Simulation summary

## Co15RuAl15B (space group Cm)
r²SCAN results
volume: 11.2 Å^3/atom

## Sc5Zr3 (space group Amm2)
r²SCAN results
shear modulus: 37 GPa
Young's modulus: 94 GPa

## ordered Mg0.2Zn0.8Te (space group I-4)
r2SCAN+rVV10 results
volume: 29.1 Å^3/atom

## Ca3Ga3Ge2SbO14(10-10) (space group P321)
PBEsol results
ionization potential (IP): 6.68 eV

## CuAu-ordered GaAlAs2 (space group P-4m2)
HSE06 results
calculated direct band gap: 1.97 eV

## LiScC(331) (space group F-43m)
r²SCAN results
remark: may be polar
surface energy: 1.54 J/m2

## Ca5In2Pb13 (space group P4/m), (001) surface
r²SCAN results
surface energy: 0.51 J/m2

## Sc2NiSi6 (space group Cmmm)
r²SCAN results
formation energy per atom: -0.48 eV/atom

## CaHf3N4 (space group Cmmm)
PBEsol results
formation energy per atom: -1.80 eV/atom

## Lu2P3N7 (space group P-421m)
HSEsol results
calculated VBM–CBM gap: 4.50 eV

## AlCrSbO6 (space group P42nm)
r2SCAN+U results
calculated direct band gap: 0.90 eV

## W5Mo4Re3Si24 (space group C2/m)
r²SCAN results
shear modulus: 187 GPa
Young's modulus: 441 GPa